Calculated properties

At the r2SCAN with HSE06 band edges level, the Si vacancy in MgGa₂SiAs₄ (space group I4̄2m) (in the growth that favours it most) (remark: further charges may be stable) shows a formation energy at the VBM for charge state +2 of 1.30 eV, a formation energy at the VBM for charge state +1 of 1.96 eV, a formation energy at the VBM for charge state 0 of 2.42 eV, a formation energy at the VBM for charge state -1 of 3.49 eV, a formation energy at the VBM for charge state -2 of 4.66 eV and a formation energy at the VBM for charge state -3 of 6.24 eV.